{"formula": "AlPO4 (aluminum phosphate)", "sg": "C2", "case": "temperature: 1200", "xc": "PET-MAD corrected by r2SCAN, by classical dynamics at 300 K", "αL(300 K) from MD with a DFT-corrected MLIP [10⁻⁶/K]": -4.0}
{"formula": "CrSeCl", "sg": "P3m1", "xc": "PBE", "computed bandgap energy [eV]": 1.54}
{"formula": "KTlAg2S2", "sg": "Pm", "xc": "r2SCAN+rVV10", "formation energy [eV/atom]": -0.51}
{"formula": "V3Re3Si2B", "sg": "P-62m", "xc": "r2SCAN", "crystal density [g/cm³]": 11.46, "cohesive energy per atom [eV/atom]": 6.35, "electronic density of states at the Fermi level N(EF) [per eV per atom]": 0.48}
{"formula": "LuAlCl6", "sg": "R3", "xc": "HSE06", "computed bandgap energy [eV]": 6.23}
{"formula": "BaTiF5", "sg": "Imma", "xc": "r2SCAN+U", "magnetic moment per atom [μB/atom]": 0.00}
{"formula": "MnFeSe2", "sg": "Ibam", "xc": "HSE06", "computed bandgap energy [eV]": 1.68}
{"formula": "BaMg2Sb2", "sg": "I4/mmm", "xc": "r2SCAN+rVV10", "magnetic moment per atom [μB/atom]": 0.00}
{"formula": "MnTcBr6", "sg": "R3", "xc": "r2SCAN", "remark": "the magnetic order is undecided", "magnetic moment per atom [μB/atom]": 0.25}
{"formula": "V2Ni3", "sg": "Immm", "xc": "r2SCAN", "crystal density [g/cm³]": 8.15, "formation energy ΔEcp relative to the most competing phases [meV/atom]": 26, "cohesive energy per atom [eV/atom]": 4.85, "electronic density of states at the Fermi level N(EF) [per eV per atom]": 0.83}
{"formula": "Ba5PtTl2", "sg": "Fmmm", "xc": "r2SCAN", "crystal density [g/cm³]": 6.50, "formation energy ΔEcp relative to the most competing phases [meV/atom]": 33, "cohesive energy per atom [eV/atom]": 3.02, "electronic density of states at the Fermi level N(EF) [per eV per atom]": 0.96}
{"formula": "Li3CuNbO5", "sg": "P-1", "xc": "r2SCAN", "remark": "the magnetic order is undecided", "magnetic moment per atom [μB/atom]": 0.00}